DFT results

Task: estimate the DFT-r2SCAN result for a Li_C center in a sheet of C (2.08% Li-doped) (remark: doubtful: the moment doesn't fit the electron count, so bands are partly filled on this k-mesh).
Answer: net spin moment of the cell 2 μB and largest spin moment on one atom 0.238 μB

Q: What does RPBE give for an Y_i (q = 0) center in YTaO4 in P2_1, monoclinic (supercell of 24 atoms)?
A: The net spin moment of the cell is 1 μB and the largest spin moment on one atom is 0.360 μB.

Task: estimate the DFT-PBEsol result for C substituting for N (site 3 of 4) in Sc5InN6 in P2/m (1 in 12) (remark: doubtful).
Answer: net spin moment of the cell 0.142 μB and largest spin moment on one atom 0.049 μB

Task: estimate the DFT-r2SCAN result for a Ti_Ga center (4-fold site) in GaAlO3 in Cm, monoclinic (site fraction 1/6).
Answer: net spin moment of the cell 1 μB and largest spin moment on one atom 0.616 μB

Task: estimate the HSEsol result for a B_C center (site 1 of 2) in ordered Sn0.25Si0.75C in R3m, rhombohedral (1 in every 16, with -0.5% equibiaxial strain parallel to (111) in the ordered crystal's frame) (remark: doubtful).
Answer: net spin moment of the cell 0.000 μB and largest spin moment on one atom 0.000 μB

Task: estimate the DFT-r2SCAN result for a V_Br (q = 0) center in a sheet of CaBr2 (supercell of 36 atoms).
Answer: net spin moment of the cell 1 μB and largest spin moment on one atom 0.051 μB

Task: estimate the DFT-PBEsol result for Hf substituting for Ta (site 2 of 2) in YLuTa2O8 in P2 (1 in 4).
Answer: net spin moment of the cell 0.973 μB and largest spin moment on one atom 0.170 μB

Q: What does DFT-PBEsol give for Bi substituting for Cd in Mg2Cd2SeTe3 in C2 (1 in 8) (remark: doubtful)?
A: The net spin moment of the cell is 0.224 μB and the largest spin moment on one atom is 0.054 μB.